Computed values

| Compound | Space group | Theory | ΔHf [eV per atom] |
|---|---|---|---|
| CoScSi | Pnma, No. 62 | DFT-r2SCAN | -0.78 |